Computed values

| Compound | Space group | Theory | Bulk modulus [GPa] |
|---|---|---|---|
| NbBC | P-6m2, no. 187 | PET-OMAD-S (machine-learned potential) | 288 |
| WIr2Al | P4/mmm, no. 123 | DFT-PBEsol | 298 |
| ordered SrBa1.5Ca0.5NSb | Fmmm, no. 69 | vdW-DF2 | 40 |
| V3Pd6Cu2Ag | Cmmm, no. 65 | PET-MAD-S 1.6 (machine-learned potential) | 146 |
| Ta3WRu2 | Imma, no. 74 | PET-OMAD-S (machine-learned potential) | 251 |
| W2CoRuCu3Ni | C2/m | PET-OMat-S (machine-learned potential) | 217 |
| TaWGe | P-62m, no. 189 | PET-MAD-S 1.6 (machine-learned potential) | 215 |
| KLiTe | P4/nmm, no. 129 | DFT-r2SCAN | 21 |